MoSTe, ultrathin sheet; r2SCAN+rVV10 (remark: doubtful); ionization potential (IP) 6.06 eV
ordered W0.5Mo0.5SSe [No. 156]; PBE+D3(BJ); a 3.214 angstrom; unit-cell parameter c 12.40 angstrom; density 7.512 g/cm^3; average nearest-neighbor distance 2.448 angstrom; avg. distance from Se to its 3 NNs 2.529 angstrom
Ge2SbScSe5, ultrathin sheet; r2SCAN (remark: doubtful); conduction band minimum below the vacuum level 4.08 eV
Co6AgIr [No. 187], periodic 1/1 multilayer; PBE; average volume per atom 12.2 Å³/atom
TaAsP [No. 13], periodic 2/2 multilayer; PET-OMAD-S (machine-learned potential); bulk modulus K 148 GPa
ordered InP0.5Sb0.25As0.25 [No. 115], periodic 1/1 multilayer; PBE; bulk modulus K 49 GPa
WVN2 [Pmma]; PBEsol; calculated band-gap energy 0.00 eV
LaPtGe [No. 109]; PBE; average volume per atom 23.3 Å³/atom
Fe2SbTe [No. 187]; LDA; total magnetic moment per atom 0.58 μB per atom
InGaAlAs2Sb [No. 25], periodic 1/1 multilayer; PET-OMat-S (machine-learned potential); bulk modulus K 52 GPa
Nb6IrAu [No. 200], periodic 1/1 multilayer; LDA; DOS within ~0.4 eV of E_F 0.873 states/eV per atom
ordered Al0.25In0.25Ga0.5Sb [No. 115], periodic 1/1 multilayer; PBE; density 5.035 g/cm^3; average nearest-neighbor distance 2.723 angstrom; a 4.474 angstrom; unit-cell parameter c 12.66 angstrom; avg. distance from In to its 4 NNs 2.835 angstrom; avg. distance from Al to its 4 NNs 2.712 angstrom
CoPdNi [P3m1]; WC; total magnetic moment per atom 0.90 μB per atom
VPO3, ultrathin sheet, 2L, θ = 0°, O aligned over a deeper O atom; HSE06 (remark: doubtful: the cells may be in different spin or electronic states, so their differences needn't come from the stated change); ionization potential (IP) 6.19 eV
WTe2, ultrathin sheet, two monolayers stacked with a 180° twist, tellurium above tungsten; LDA; ionization potential (IP) 4.91 eV
BaAgAs [P63/mmc]; r2SCAN; bulk modulus K 50 GPa
Mg2CdAs2 [No. 115]; PBEsol; average volume per atom 21.3 Å³/atom
In3AsSb2 [No. 156]; WC; DOS within ~0.4 eV of E_F 0.056 states/eV per atom
FeCoSb2PS [No. 6], periodic 1/1 multilayer; PBEsol; density 7.205 g/cm^3; average nearest-neighbor distance 2.316 angstrom; a 5.049 angstrom; b 3.258 angstrom; unit-cell parameter c 5.903 angstrom; β (conventional cell) 90.24 °
CdCl2, ultrathin sheet, 2L, θ = 0°, Cl aligned over a deeper Cl atom; LDA; calculated band-gap energy 3.45 eV
GdYO3 [P3m1]; PBE; total magnetic moment per atom 1.40 μB per atom
TiNiGe half-Heusler; PBEsol; average volume per atom 14.6 Å³/atom
ordered InP0.5As0.5 [No. 115]; r2SCAN; elastic-constant Debye temperature T_D 273.6 K
SnS2, ultrathin sheet, bilayer, parallel stacking, S over Sn; LDA; interlayer binding energy of the bilayer 0.147 J m-2
PbCdSeS [No. 160]; PET-OMAD-S (machine-learned potential); c44 29.57 GPa; highest Gamma-point phonon wavenumber of the calculated cell 205.5 cm^-1; Poisson's ratio (Hill) 0.326; isotropic aggregate V_P 3.566 km/s; transverse elastic wave velocity in the polycrystal 1.811 km/s; elastic-constant Debye temperature T_D 210.0 K
EuIn2SiGe [No. 99], periodic 1/1 multilayer; PBEsol; ΔE_f -0.09 eV per atom
CsLaHfZrO6 [No. 8], periodic 1/1 multilayer; r2SCAN; average volume per atom 14.5 Å³/atom
SiGeO4 [F-43m]; SevenNet-l3i5 (machine-learned potential); ΔE_f -2.14 eV per atom
Fe2CoNiB4 [No. 6], periodic 2/2 multilayer; PBE; density 7.166 g/cm^3; average nearest-neighbor distance 1.961 angstrom; a 5.332 angstrom; b 2.982 angstrom; unit-cell parameter c 7.945 angstrom; β (conventional cell) 90.04 °
3R-MoSSe [No. 160]; PBE+D3(BJ); average volume per atom 18.4 Å³/atom
Sr2TiSnO6 [No. 225], periodic 1/1 multilayer; r2SCANh; calculated band-gap energy 4.35 eV
AgIr [No. 129], periodic 2/2 multilayer; PBE; (ρλ)_avg over directions 12.24 10⁻¹⁶ Ω m²; resistivity–mean free path product in the basal plane 10.29 10⁻¹⁶ Ω m²; ρ_0λ along c 19.74 10⁻¹⁶ Ω m²; Poisson's ratio (Hill) 0.307; isotropic aggregate V_P 4.115 km/s; transverse elastic wave velocity in the polycrystal 2.173 km/s